Computed values

MnFe4Ni5 (110) [P4/m, No. 83], thickness t = 11.7 Å by hybrid DFT (HSE06) (remark: doubtful: it includes the strain energy of another functional's geometry) → surface energy per unit area 2.07 J m-2
Ca2Ir2In (100) [P4/mbm, No. 127], thickness t = 10.3 Å by DFT (LDA) (remark: doubtful: it includes the strain energy of another functional's geometry) → surface energy per unit area 1.52 J m-2
CaNi2P4 [Fddd], (010) surface, 9.2 Å film by DFT (PBEsol) → surface energy per unit area 1.13 J m-2
BeCd3S2Te2 (11-20) [R3m, No. 160], thickness t = 10.5 Å by r2SCAN+D4 (remark: doubtful: it includes the strain energy of another functional's geometry) → surface energy per unit area 0.36 J m-2
yttrium disulfide (YS2) [P21/c, No. 14], (001) surface, thickness t = 15.4 Å by optB86b-vdW (remark: doubtful: it includes the strain energy of another functional's geometry) → surface energy per unit area 1.03 J m-2
Mg2LaZn2Sn2 (11-20) [R-3m, No. 166], thickness t = 11.7 Å by DFT (PBEsol) → surface energy per unit area 0.73 J m-2
Hf2NiSi2 (100) [P4/mbm, No. 127], thickness t = 6.1 Å by PET-OMat-S (machine-learned potential) → surface energy per unit area 2.04 J m-2
HfTiCu [I4mm], (110) surface, 4.3 Å film by DFT (PBEsol) → surface energy per unit area 2.06 J m-2
ZnTe [P63mc], (10-10) surface, 3.7 Å film by DFT (LDA) (remark: doubtful: it includes the strain energy of another functional's geometry) → surface energy per unit area 0.35 J m-2 [measured: ZnTe (F-43m): surface energy = 0.56 J/m² ((110) face, fracture energy, fracture experiments)]
Ti4RhPd (101) [P4/mmm, No. 123], thickness t = 11.6 Å by r2SCAN+D3(BJ)-ATM → surface energy per unit area 2.54 J m-2
Ru4CoAl5 (110) [P4/mmm, No. 123], thickness t = 6.3 Å by DFT (r2SCAN) → surface energy per unit area 2.37 J m-2
Pd4P (110) [I41/a, No. 88], thickness t = 7.2 Å by DFT (PBEsol) → surface energy per unit area 1.54 J m-2